- SrMgGe (space group Pnma, No. 62), negative charge carriers (e⁻): HSE06+SOC Seebeck coefficient at 900 K (doping 1e+18 per cm³) -98 μV/K, Seebeck coefficient at 900 K (doping 1e+19 per cm³) -233 μV/K, Seebeck coefficient at 900 K (doping 1e+20 per cm³) -272 μV/K, Seebeck coefficient at 900 K (doping 1e+21 per cm³) -136 μV/K